We ran DFT (PBEsol) on Ga₂AlP₂Sb (space group Cm) (ε_biax = +1% in the (100) plane) (remark: doubtful) and found that its mean electronic dielectric constant ε∞ is 11.99 and its n∞ (orientational average) is 3.463.

When nickel monoaluminide (space group P6₃/mmc) is calculated with BEEF-vdW (remark: without LO-TO splitting), the maximum zone-center phonon frequency (no LO-TO splitting) is 303 cm-1.

When HgCd₄S₄Te (space group Imm2) (ε_biax = -2% in the (001) plane) is calculated with DFT-LDA, the V/N is 25.8 A^3/atom.

We ran MACE-MPA-0 (machine-learned potential) on In₂Sr₂O₅ (space group I4̄2m) and found that its VRH shear modulus G is 31.11 GPa, its VRH-averaged elastic modulus E is 84.14 GPa, its elastic stiffness constant C11 is 124.4 GPa, its elastic stiffness constant C12 is 62.58 GPa, its elastic stiffness constant C13 is 89.96 GPa and its elastic stiffness constant C33 is 134.9 GPa.

We ran DFT (r2SCAN) on In₅P₂As₂Sb (space group R3m) (remark: without LO-TO splitting) and found that its maximum zone-center phonon frequency (no LO-TO splitting) is 320 cm-1.

We ran DFT-LDA on SnPdPtMg (space group Pmmm) and found that its V/N is 16.2 A^3/atom.

When In₃ZnLa₂ (space group Cm) is calculated with hybrid DFT (HSE06), the calculated band-gap energy is 0.00 eV.

When copper (space group Fm3̄m) (+1.5% (110) biaxial strain, out-of-plane dimension fixed) is calculated with PET-OMat-S (machine-learned potential), the total energy per atom referenced to zero strain is 5.207 meV atom⁻¹ and the direction-averaged in-plane stress σip (positive for tension) is 4.506 GPa.

When Rb2ZnSiTe4 (space group I-42m) is calculated with DFT (r2SCAN), the min. optical phonon freq. at Γ (imag. as negative) is 45.22 cm-1.

When In₂AlAg₃Pd₃Pt₃ (space group Cmm2) is calculated with DFT (PBEsol), the near-Fermi-level density of states (DOS, window half-width ≈ 0.4 eV) is 0.287 states/eV per atom, the VRH shear modulus G is 50.49 GPa, the VRH-averaged elastic modulus E is 137.3 GPa, the isotropic Poisson ratio (VRH) is 0.360, the longitudinal sound velocity vl (polycrystalline) is 4.226 km/s and the S-wave velocity of the polycrystalline material is 1.976 km/s.

We ran GLLB-SC on SnSrF₆ (space group Fm3̄m) (remark: doubtful) and found that its hole conductivity effective mass (directional harmonic mean) is 1.430 m_0.

When SnInAg (space group P6₃mc) is calculated with PET-OMat-S (machine-learned potential), the elastic stiffness constant C11 is 48.88 GPa, the elastic stiffness constant C12 is 48.97 GPa, the elastic stiffness constant C13 is 36.30 GPa, the elastic stiffness constant C33 is 50.97 GPa and the elastic stiffness constant C44 is 10.83 GPa.

We ran DFT (r2SCAN) on HfAg₂LiNaS₄ (space group P4̄2m) and found that its calculated minimum direct band gap is 2.912 eV.

When Ga₅In₂N₇ (space group I4̄m2) is calculated with HSE03+SOC, the calculated band-gap energy is 1.66 eV.

We ran r2SCAN+D3(BJ) on Sr₂SeH₂ (space group I4/mmm) (+6.75% shear deformation between [110] and [001]) (remark: without LO-TO splitting) and found that its maximum zone-center phonon frequency (no LO-TO splitting) is 978 cm-1.

We ran hybrid DFT (HSE06) on Bi₂PtNi (space group P3̄m1) and found that its V/N is 20.9 A^3/atom.